First-principles data

When the reaction Al(CH3)2* → AlCH3* + CH3* (decomposition of an adsorbed fragment; the group's CH3 moves to a surface In atom that is bonded to its site, and its Al atom bonds to a surface As atom that is two bonds from its site) at two bonded surface atoms (In-CH3 and As-Al(CH3)2) on otherwise clean InAs(110) surface (1.57 nm² supercell) is calculated with r²SCAN+rVV10 (remark: the surface rearranged as it relaxed), the length of the newly formed C-In bond in the product is 2.17 Å and the length of the newly formed Al-As bond in the product is 2.51 Å.